First-principles data

HfPdAgAl (F-43m) / GGA-PBEsol / D(E) averaged from about 0.2 eV below to about 0.2 eV above EF: 0.397 states/eV per atom / mean Fermi speed: 5.231 10⁵ m/s / polycrystalline shear modulus in the Voigt-Reuss-Hill approximation: 27.33 GPa / polycrystalline Young's modulus (Hill): 77.39 GPa / elastic stiffness c11: 165.5 GPa / elastic stiffness c12: 147.2 GPa
TaRh2Co (Ama2), on the lattice of WRh2Co / HSE12 / D(E) averaged from about 0.2 eV below to about 0.2 eV above EF: 0.422 states/eV per atom
Mo₂Ru₃ (P3m1), [0001] axis strained uniaxially by -0.75% / r²SCAN / D(E) averaged from about 0.2 eV below to about 0.2 eV above EF: 0.881 states/eV per atom / E_strain: 1.232 meV/atom / uniaxial normal stress (compression negative): -3.477 GPa
Ta₅Mn₃ (P4/mmm) / TM / D(E) averaged from about 0.2 eV below to about 0.2 eV above EF: 0.338 states/eV per atom
HfZrTiSe₆ (Cm), [100] axis strained uniaxially by -1% / rev-vdW-DF2 / D(E) averaged from about 0.2 eV below to about 0.2 eV above EF: 0.186 states/eV per atom / E_strain: 0.815 meV/atom / uniaxial normal stress (compression negative): -1.015 GPa
alpha-CTa2 (P-3m1), at 5 GPa / GGA-PBEsol / D(E) averaged from about 0.2 eV below to about 0.2 eV above EF: 0.234 states/eV per atom / mean Fermi speed: 4.452 10⁵ m/s
TiTaFeCo (F-43m), biaxial ε∥ = -2%, (001) plane / r²SCAN+SOC / D(E) averaged from about 0.2 eV below to about 0.2 eV above EF: 0.620 states/eV per atom / highest spin moment of any atom: 1.314 μ_B / maximum magnitude of the site-projected orbital moment: 0.055 μ_B
V₃Ta₅ (P4/mmm) / MS2 / D(E) averaged from about 0.2 eV below to about 0.2 eV above EF: 1.623 states/eV per atom